Simulation summary

Q: What does r²SCAN give for YNi4Ga8 (I4/mmm)?
A: The elastic constant (C11) is 237 GPa, the elastic constant (C12) is 93.0 GPa, the elastic constant (C13) is 74.3 GPa, the elastic constant (C33) is 227 GPa, the elastic constant (C44) is 64.6 GPa and the elastic constant (C66) is 68.9 GPa.

Q: What does r²SCAN give for ScV4Ru5 (P4/mmm)?
A: The states at the Fermi level per eV per atom of its element (Sc 3d) is 0.22, the states at the Fermi level per eV per atom of its element (V 3d) is 1.47 and the states at the Fermi level per eV per atom of its element (Ru 4d) is 0.50.

Q: What does r2SCAN+rVV10 shifted to the HSE06 gap give for K2BePo2 (Ibam)?
A: The refractive index at 589 nm (along a) is 2.50, the refractive index at 589 nm (along b) is 2.54 and the refractive index at 589 nm (along c) is 2.66.

Task: estimate the HSE06 result for tetragonal CoPtP (P4/nmm, #129).
Answer: calculated band gap 0.00 eV

Task: estimate the r2SCAN+rVV10 result for Sr2MnZrSe5 (Cmc21).
Answer: energy above hull 22 meV/atom, cohesive energy 4.75 eV/atom and density 5.10 g/cm³

Q: What does r2SCAN+rVV10 give for rhombohedral K4Pu3TiSe8 (R-3m, #166)?
A: The energy above hull is 26 meV/atom, the cohesive energy is 4.30 eV/atom, the density is 5.70 g/cm³ and the formation energy with spin-orbit coupling is -1.695 eV/atom.

Task: estimate the r2SCAN+U shifted to the HSE06 gap result for MnNbVO6 (Cm).
Answer: refractive index at long wavelengths 2.30, electronic permittivity 5.29, refractive index at 589 nm 2.46, birefringence at long wavelengths 0.236, birefringence at 589 nm 0.321 and onset of direct absorption at 1 per μm 2.50 eV

Q: What does r²SCAN give for Rb3Ca2BiO6 (C2/m)?
A: The energy above hull is 0.0 meV/atom, the cohesive energy is 4.16 eV/atom, the density is 5.26 g/cm³ and the formation energy with spin-orbit coupling is -1.975 eV/atom.

Q: What does r2SCAN+rVV10 shifted to the HSE06 gap give for V2O5 (P21/c)?
A: The refractive index at 589 nm (along b) is 2.14, the refractive index at 589 nm (at 45° from a) is 2.21 and the refractive index at 589 nm (at 21° from c) is 2.30.
When V2O5 (Pmmn) is measured, the refractive index is 2.42.

Task: estimate the r²SCAN result for rhombohedral Hf4RhIr2 (R-3m, #166).
Answer: shear modulus 62.5 GPa, Young's modulus 168 GPa, Poisson ratio 0.34, density 14.9 g/cm³, hydrostatic bulk modulus 180 GPa and universal anisotropy index 0.08

Q: What does r²SCAN give for monoclinic Ce(CN2)Br (P2_1/m, #11)?
A: The nearest neighbours (C–N) is 1.21 Å, the nearest neighbours (Ce–N) is 2.56 Å and the nearest neighbours (Ce–Br) is 3.15 Å.

Task: estimate the r²SCAN result for tetragonal Pd6CuAu (P4/mmm, #123).
Answer: sizes of spin moments (with spin-orbit coupling, Pd) 0.18 μB and net spin moment (with spin-orbit coupling) 1.04 μB per formula unit